Calculated properties

tetragonal Cu3CS4 (space group I-42m) by DFT-PBEsol -> E_f 0.0 eV/atom
monoclinic PbGeBr4 (space group P2/m) by DFT (LDA) -> average volume per atom 30 A^3/atom
orthorhombic Mg2PbSe2Te (space group Cmc2_1), lattice parameters set to Mg2CdSe2Te values by LAK -> effective mass of electrons 0.61 mₑ
tetragonal V5Se4 (space group I4/m), +0.75% equibiaxial strain in (001) by DFT-r2SCAN -> strain energy 1.173 meV per atom, average of the two in-plane principal stresses (tension taken as positive) 1.764 GPa